Simulation summary

wurtzite gallium nitride, Sr_Ga defect, charge 0, spin 1/2, about Cs symmetry, nucleus: Ga with 4 N at 1.92 to 1.98 Å, 1.98 Å from the atom with the most spin; DD-PBE0 on HSE06 geometries (remark: the isotropic part lacks core polarization); A_iso(⁶⁹Ga) -68.5 MHz; ⁶⁹Ga anisotropic hyperfine parameter b (A∥ = a + 2b) -2.30 MHz